Computed values

amorphous gallium zinc oxide with an atomic Ga:Zn ratio of 1:1, O atom (bonded to 3 Ga at 1.86 to 1.94 Å), undefected host, quenched structure no. 4; HSE06 on r2SCAN geometries (remark: such values missed their lab check; a learned potential made the glass); NQCC C_Q for ¹⁷O 5.86 MHz
amorphous In-Zn oxide (In:Zn = 2:1), O atom (bonded to 2 In and 2 Zn; 3.93 Å from the defect) at an O vacancy holding one H (charge +1; as H on metal; the missing O was bonded to 3 In and 1 Zn; nearest metals In at 2.1 Å, Zn at 2.4 Å, In at 2.6 Å, In at 2.7 Å and In at 3.0 Å); LAK on r2SCAN geometries (remark: such values missed their lab check; a learned potential made the glass; includes a lasting rearrangement of the glass); NQCC C_Q for ¹⁷O -3.76 MHz
amorphous In-Ga oxide (In:Ga = 1:5), O atom (bonded to 1 In and 2 Ga at 1.88 to 2.06 Å), defect-free, quenched sample 7; HSE06 on r2SCAN geometries (remark: such values missed their lab check; a learned potential made the glass); NQCC C_Q for ¹⁷O 6.56 MHz
amorphous Ga-Zn oxide (Ga:Zn = 1:2), O atom (bonded to 1 Ga and 2 Zn at 1.84 to 1.90 Å), defect-free, quenched sample 3; HSE06 on r2SCAN geometries (remark: such values missed their lab check; a learned potential made the glass); NQCC C_Q for ¹⁷O 5.44 MHz
amorphous In-Ga oxide (In:Ga = 1:2), O atom (bonded to 3 Ga; 2.91 Å from the defect) at an O vacancy (charge 0; the missing O was bonded to 3 Ga; nearest metals Ga at 1.6 Å, Ga at 1.7 Å, Ga at 2.3 Å, Ga at 2.9 Å and Ga at 3.1 Å); HSE06 on r2SCAN geometries (remark: such values missed their lab check; a learned potential made the glass); NQCC C_Q for ¹⁷O 6.04 MHz
amorphous In-Ga-Zn oxide (In:Ga:Zn = 2:1:3), O atom (bonded to 3 In and 1 Zn; 3.18 Å from the defect) at an O vacancy holding one H (charge -1; as H on metal; the missing O was bonded to 2 In and 1 Ga; nearest metals Ga at 2.0 Å, In at 2.4 Å, In at 2.4 Å, Zn at 3.1 Å and Ga at 3.1 Å); LAK on r2SCAN geometries (remark: such values missed their lab check; a learned potential made the glass; it may ionize in a larger cell; metals trap two of the electrons, and in HSE06 such forms are almost never as stable as charge +1; includes a lasting rearrangement of the glass); NQCC C_Q for ¹⁷O -1.98 MHz
amorphous indium gallium oxide with an atomic In:Ga ratio of 1:1, O atom (bonded to 2 In and 1 Ga at 1.86 to 2.16 Å), undefected host, quenched structure no. 8; HSE06 on r2SCAN geometries (remark: such values missed their lab check; a learned potential made the glass); NQCC C_Q for ¹⁷O 4.74 MHz
amorphous In-Zn oxide (In:Zn = 1:5), O atom (bonded to 2 In and 2 Zn; 3.31 Å from the defect) at interstitial H (charge -1; as a hydroxyl; nearest metals Zn at 2.4 Å, Zn at 2.5 Å, Zn at 2.7 Å, Zn at 2.8 Å and In at 2.8 Å); r2SCAN (remark: such values missed their lab check; a learned potential made the glass; it may ionize in a larger cell; metals trap two of the electrons, and in HSE06 such forms are almost never as stable as charge +1; includes a lasting rearrangement of the glass); NQCC C_Q for ¹⁷O 1.75 MHz; EFG asymmetry parameter η 0.84
amorphous In-Ga-Zn oxide (In:Ga:Zn = 5:1:3), O atom (bonded to 2 In and 2 Zn; 3.67 Å from the defect) at an O vacancy (charge 0; the missing O was bonded to 2 In and 2 Zn; nearest metals Zn at 1.5 Å, In at 1.9 Å, In at 2.0 Å, Zn at 2.9 Å and Zn at 3.5 Å); r2SCAN (remark: such values missed their lab check; a learned potential made the glass; the structure isn't a minimum in HSE06; the sign means little, as η is near 1); NQCC C_Q for ¹⁷O -1.95 MHz; EFG asymmetry parameter η 0.98
amorphous oxide with a metal composition of In:Ga:Zn = 5:1:6, O atom (bonded to 2 In and 1 Ga at 1.84 to 2.21 Å), undefected host, quenched structure no. 7; r2SCAN (remark: such values missed their lab check; a learned potential made the glass); NQCC C_Q for ¹⁷O -5.55 MHz; EFG asymmetry parameter η 0.87
amorphous indium gallium oxide with an atomic In:Ga ratio of 3:1, O atom (bonded to 3 In; 3.05 Å from the defect) at an O vacancy (charge +2; the missing O was bonded to 3 In and 1 Ga; nearest metals In at 2.2 Å, Ga at 2.2 Å, In at 2.3 Å, In at 2.5 Å and In at 3.3 Å); HSE06 on r2SCAN geometries (remark: such values missed their lab check; a learned potential made the glass; the structure isn't a minimum in HSE06); NQCC C_Q for ¹⁷O 4.47 MHz
non-crystalline InGaZnO₄, O atom (bonded to 1 In, 1 Ga and 2 Zn; 3.13 Å from the defect) at an O vacancy holding one H (charge -1; as H on metal; the missing O was bonded to 3 In; nearest metals In at 1.7 Å, In at 1.8 Å, In at 2.2 Å, Zn at 3.1 Å and In at 3.2 Å); LAK on r2SCAN geometries (remark: such values missed their lab check; a learned potential made the glass; it may ionize in a larger cell; metals trap two of the electrons, and in HSE06 such forms are almost never as stable as charge +1); NQCC C_Q for ¹⁷O -2.24 MHz
amorphous oxide with a metal composition of In:Ga:Zn = 2:3:1, O atom (bonded to 2 In, 1 Ga and 1 Zn; 3.36 Å from the defect) at interstitial H (charge -1; as a hydroxyl; nearest metals In at 2.6 Å, Ga at 2.6 Å, In at 2.7 Å, Ga at 2.8 Å and In at 2.8 Å); LAK on r2SCAN geometries (remark: such values missed their lab check; a learned potential made the glass; metals trap two of the electrons, and in HSE06 such forms are almost never as stable as charge +1; includes a lasting rearrangement of the glass); NQCC C_Q for ¹⁷O -4.70 MHz
amorphous indium gallium oxide with an atomic In:Ga ratio of 2:1, O atom (bonded to 3 In and 1 Ga; 3.94 Å from the defect) at an O vacancy with one H 2.6 Å away (charge -1; as H on metal; the missing O was bonded to 2 In and 1 Ga; the metals nearest to the vacant site are In at 1.4 Å, In at 1.9 Å, Ga at 2.2 Å, In at 3.4 Å and In at 3.4 Å); LAK on r2SCAN geometries (remark: such values missed their lab check; a learned potential made the glass; metals trap two of the electrons, and in HSE06 such forms are almost never as stable as charge +1); NQCC C_Q for ¹⁷O -1.77 MHz
amorphous indium zinc oxide with an atomic In:Zn ratio of 5:1, O atom (bonded to 3 In; 3.74 Å from the defect) at interstitial H (charge +1; as a hydroxyl; nearest metals In at 2.5 Å, In at 2.6 Å, In at 2.7 Å, In at 2.8 Å and Zn at 2.9 Å); HSE06 on r2SCAN geometries (remark: such values missed their lab check; a learned potential made the glass); NQCC C_Q for ¹⁷O 5.98 MHz
non-crystalline In₂O₃, O atom (bonded to 4 In; 2.78 Å from the defect) at an O vacancy holding one H (charge +1; as H on metal; the missing O was bonded to 4 In; nearest metals In at 2.2 Å, In at 2.3 Å, In at 2.3 Å, In at 2.6 Å and In at 3.9 Å); LAK on r2SCAN geometries (remark: such values missed their lab check; a learned potential made the glass; the sign means little, as η is near 1); NQCC C_Q for ¹⁷O 1.72 MHz
amorphous oxide with a metal composition of In:Ga:Zn = 1:1:4, O atom (bonded to 2 Ga and 1 Zn; 2.97 Å from the defect) at an O vacancy with one H 2.1 Å away (charge -1; as H on metal; the missing O was bonded to 1 Ga and 2 Zn; the metals nearest to the vacant site are Ga at 1.5 Å, Zn at 1.6 Å, Zn at 1.9 Å, Ga at 3.3 Å and Zn at 3.4 Å); HSE06 on r2SCAN geometries (remark: such values missed their lab check; a learned potential made the glass; it may ionize in a larger cell; metals trap two of the electrons, and in HSE06 such forms are almost never as stable as charge +1); NQCC C_Q for ¹⁷O 4.75 MHz
amorphous oxide with a metal composition of In:Ga:Zn = 3:2:1, O atom (bonded to 2 In and 1 Ga at 2.00 to 2.18 Å), undefected host, quenched structure no. 8; HSE06 on r2SCAN geometries (remark: such values missed their lab check; a learned potential made the glass); NQCC C_Q for ¹⁷O 5.18 MHz
amorphous oxide with a metal composition of In:Ga:Zn = 1:3:6, O atom (bonded to 2 Ga and 1 Zn; 2.87 Å from the defect) at an O vacancy holding one H (charge +1; as H on metal; the missing O was bonded to 1 Ga and 3 Zn; nearest metals Zn at 1.7 Å, Zn at 2.1 Å, Ga at 2.7 Å, Zn at 2.7 Å and Ga at 3.5 Å); HSE06 on r2SCAN geometries (remark: such values missed their lab check; a learned potential made the glass); NQCC C_Q for ¹⁷O 5.34 MHz
amorphous gallium zinc oxide with an atomic Ga:Zn ratio of 5:1, O atom (bonded to 3 Ga at 1.85 to 1.89 Å) (the 3rd highest in coupling of 3 such), undefected host, quenched structure no. 6; r2SCAN (remark: such values missed their lab check; a learned potential made the glass); NQCC C_Q for ¹⁷O 5.00 MHz; EFG asymmetry parameter η 0.43
amorphous gallium zinc oxide with an atomic Ga:Zn ratio of 2:1, O atom (bonded to 1 Ga and 3 Zn at 1.91 to 2.02 Å), undefected host, quenched structure no. 4; HSE06 on r2SCAN geometries (remark: such values missed their lab check; a learned potential made the glass); NQCC C_Q for ¹⁷O 2.49 MHz
amorphous indium zinc oxide with an atomic In:Zn ratio of 1:1, O atom (bonded to 2 In and 2 Zn at 2.00 to 2.16 Å), undefected host, quenched structure no. 5; HSE06 on r2SCAN geometries (remark: such values missed their lab check; a learned potential made the glass); NQCC C_Q for ¹⁷O 3.09 MHz
amorphous oxide with a metal composition of In:Ga:Zn = 10:1:1, O atom (bonded to 4 In; 3.52 Å from the defect) at interstitial H (charge -1; as H on metal; nearest metals Zn at 1.8 Å, In at 1.9 Å, In at 2.9 Å, In at 3.3 Å and In at 3.4 Å); HSE06 on r2SCAN geometries (remark: such values missed their lab check; a learned potential made the glass; the structure isn't a minimum in HSE06; usually not the lowest form at this charge); NQCC C_Q for ¹⁷O -2.76 MHz
amorphous oxide with a metal composition of In:Ga:Zn = 1:4:1, O atom (neighbours Ga at 1.85 Å (which has 4 O), Ga at 1.92 Å (4 O), Ga at 2.06 Å (4 O); 2.32 Å from the defect) at an O vacancy holding one H (charge +1; as H on metal; the missing O was bonded to 3 Ga and 1 Zn; nearest metals Ga at 1.8 Å, Ga at 2.0 Å, Ga at 2.4 Å, Zn at 2.6 Å and Ga at 3.6 Å); LAK on r2SCAN geometries (remark: such values missed their lab check; a learned potential made the glass); NQCC C_Q for ¹⁷O 5.70 MHz; EFG asymmetry parameter η 0.64